TlGeI3 (space group R-3) / DFT-PBEsol / elastic Debye temperature 88.42 K
ordered Sn0.2Si0.8 (space group No. 12) / PET-OMAD-S (machine-learned potential) / elastic Debye temperature 395.0 K
W2IrRu (space group No. 123) / HSEsol / elastic Debye temperature 425.0 K
Ta2Ru2CN3 (space group Pmm2) / DFT-PBEsol / elastic Debye temperature 564.4 K
RhZn2Ga (space group No. 123) / DFT-PBEsol / elastic Debye temperature 334.7 K
Ti2IrCo5 (space group No. 38) / DFT-PBEsol / elastic Debye temperature 464.2 K
AgInSiTe4 (space group No. 82) / DFT-PBEsol / elastic Debye temperature 183.9 K
Sc2Ru3In (space group Cmmm) / DFT-HSE06 / elastic Debye temperature 393.9 K
Ba4PIBr4 (space group No. 8) / DFT-PBEsol / elastic Debye temperature 146.0 K
BaCu2 (space group No. 191) / HSEsol / elastic Debye temperature 205.9 K
ordered In0.6Al0.4As (space group No. 44) / PET-MAD-S 1.6+D3(BJ) (machine-learned potential) / elastic Debye temperature 277.9 K
Zr5Mo (space group No. 65) / DFT-PBEsol / elastic Debye temperature 266.3 K
PtPd2In (space group No. 123) / DFT-PBEsol / elastic Debye temperature 275.0 K
H-lanthanum orthoborate / DFT-PBEsol / elastic Debye temperature 418.8 K
ScCa2BiO6 (space group No. 146) / DFT-PBEsol / elastic Debye temperature 490.3 K
Nb2NiSi2 (space group No. 71) / DFT-PBEsol / elastic Debye temperature 593.9 K
H4FeO2Br2 (space group C2/m) / LDA+U / elastic Debye temperature 272.5 K
YCoH6 (space group R-3m) / DFT-PBEsol / elastic Debye temperature 615.1 K
NbMoGe2Si2 (space group No. 38) / DFT-PBEsol / elastic Debye temperature 596.3 K
PbCdSn2Se4 (space group No. 12) / DFT-PBEsol / elastic Debye temperature 206.7 K
BaCaPd2Al4 (space group No. 38) / DFT-PBEsol / elastic Debye temperature 308.1 K
RbNaMg2P2 (space group No. 99) / DFT-PBEsol / elastic Debye temperature 288.4 K
Sc6BiAs2Se3 (space group No. 12) / DFT-HSE06 / elastic Debye temperature 369.8 K
Pb3ZnS4 (space group No. 123) / HISS / elastic Debye temperature 221.3 K